Simulation summary

- V2CaCs2O7 [P21/c]: r2SCAN electric field gradient V_zz at Ca 1.33 ×10²¹ V/m², electric field gradient asymmetry η at the calcium nucleus 0.14, magnitude of the Ca quadrupole coupling constant 1.31 MHz, highest zero-field quadrupole resonance frequency of the Ca nuclei 0.281 MHz
- BiF3 [Pnma]: r2SCAN electric field gradient V_zz at Bi 8.16 ×10²¹ V/m², electric field gradient asymmetry η at the bismuth nucleus 0.71, magnitude of the Bi quadrupole coupling constant 83.3 MHz, highest zero-field quadrupole resonance frequency of the Bi nuclei 13.3 MHz